Computed values

isolated-molecule (gas-phase) reaction Ti(CH3CH(CH3)O)4 + HCl → Ti(CH3CH(CH3)O)3Cl + CH3CH(CH3)OH by ωB97X-D3(BJ) → internuclear separation of the reacting Ti–O bond in the first reactant 1.80 angstrom, MBO of the reacting Ti–O bond in reactant 1 0.97, Hirshfeld partial charge on the Ti atom of the first reactant 0.60 e, length of the hydrogen–chlorine bond that reacts in the second reactant 1.28 angstrom, Mayer bond order of the second reactant's reacting hydrogen–chlorine bond 0.99
first transition state for H2O2 with an intact O-O bond cleaving the Ti-O linkage of Ti(OH)2F-OTi(OH)3, a TiO2 cluster model, in aqueous solution, 3 further explicit waters, etchant at 1 mol/L, a path on which the metal first binds the new group; at this point: Ti-O forms and H transfer by B3LYP-D4/C-PCM → Ti–O distance to the leaving group 1.867 angstrom, imag. freq. (abs. value) 644 cm⁻¹, internuclear distance of the nascent Ti–O bond 2.244 angstrom, attack angle relative to the bond to the leaving group 85 degrees
the first transition state in the aqueous cleavage of the Ti-O bond of Ti(OH)3-OTi(OH)3 (a cluster model of TiO2) by H3PO4, 4 further explicit waters, etchant at 1 mol/L, a path on which the metal first binds the new group; at this point: Ti-O forms by B3LYP-D4/C-PCM → Ti–O distance to the leaving group 1.920 angstrom, imag. freq. (abs. value) 205 cm⁻¹, internuclear distance of the nascent Ti–O bond 2.487 angstrom, attack angle relative to the bond to the leaving group 79 degrees